Calculated properties

formula	space group	case	functional	remark	result
monoclinic TiPtSe₃Te	Cm	sheet, 2-layer stack	rev-vdW-DF2	-	density of states within about 0.2 eV of the Fermi level 0.232 states/eV per atom
orthorhombic Ru₂Ir	Immm	-	DFT-PBE	-	lattice constant a 2.705 Å; lattice constant b 3.830 Å; lattice constant c 8.124 Å; density 15.56 g/cm³; mean distance to the nearest neighbour 2.698 Å; shortest distance between two atoms 2.698 Å
hexagonal ordered In₀.₅Ga₀.₅Te	P6₃mc	sheet, 1L nanosheet	optB86b-vdW	doubtful	electron affinity 4.12 eV
cubic PdTe₂	Pa3̄	substitutional Cu impurity at the Pd site (CuPd), 1/8 substitution	WC	doubtful	computed gap between filled and empty levels 0.000 eV
monoclinic Ga₂BP₃	Pm	-	HSE06@PBE	-	computed band gap 1.48 eV
β-Ge3N4	P63/m	(0001) surface, 4.7 Å film	DFT-PBE	-	mean distance to the nearest neighbour 1.815 Å; distance between the film's outermost nuclei 3.852 Å; shortest distance between two atoms 1.762 Å
TiMo2PtS8	P3m1	neutral Mo vacancy (site 2 of 2), 36-atom cell, from the pure elements	PBE+D3(BJ)	-	defect formation energy 6.19 eV
rhombohedral ordered SnSe₀.₅Te₀.₅ (112̄0) surface	R3̄m	4.3 Å thick film	DFT-PBE	-	ionization potential 4.68 eV
orthorhombic V₃GeN	Cmcm	substitutional C impurity at the N site (C_{N}), 1/6 substitution	DFT-PBEsol	-	substitution energy 1.43 eV
Ga2PAs	-	(100) film, about 8 Å thick ({11-20} on the underlying hexagonal axes)	HSE06@PBE	-	electron affinity 3.53 eV
trigonal HfSSe	P3m1	sheet, 2-layer stack	PBE+D3(BJ)	-	ionization potential 5.68 eV
monoclinic Li₃PSeS₃	Cm	-	hybrid DFT (HSE06)	-	computed band gap 3.67 eV
orthorhombic Si₂CGe	Pmn2₁	-	DFT-PBE	doubtful	density of states within about 0.4 eV of the Fermi level 0.113 states/eV per atom
fluorite CaF₂ (111) surface	-	18.8 Å thick film	DFT (r2SCAN)	-	electron affinity 0.86 eV
monoclinic MnVSi₂ (100) surface	P2₁	4.6 Å thick film	DFT-PBE	-	largest spin moment on one atom 0.001 μB
CdGeCl6	R3	-	HSE06@PBE	-	computed band gap 3.70 eV
ZrN	P63/mmc	(10-10) surface, 8.2 Å film	MACE-MPA-0 (machine-learned potential)	-	surface energy 1.69 J/m²
tetragonal VNbO₄	I4̄m2	-	DFT-PBEsol	-	volume 12.0 Å³ per atom
trigonal GaB₂AsSb₂	P3m1	substitutional Si impurity at the B site (SiB) (next to 3 As and 1 Sb), 1/8 substitution	DFT-PBEsol	-	density of states within about 0.4 eV of the Fermi level 0.179 states/eV per atom
rhombohedral InGaPAs	R3m	neutral interstitial Ga (Gaᵢ), periodic cell with 28 atoms	DFT (LDA)	-	largest shift of a host atom 1.312 Å
rhombohedral Mg₉Te₈S	R3m	distant dopant pair	DFT-PBEsol	-	interaction energy of the pair (negative for attraction) -0.092 eV
wurtzite AlN	P6₃mc	neutral N vacancy defect (VN), supercell of 36 atoms, under aluminum-rich conditions	MACE-MPA-0 (machine-learned potential)	-	defect formation energy 2.46 eV
orthorhombic ordered Hf₀.₇₅Ti₀.₂₅Si₂	C222	-	DFT-PBE	-	energy of formation -0.50 eV per atom
GaAl4As5	Imm2	-	MACE-MPA-0 (machine-learned potential)	-	volume 23.4 Å³ per atom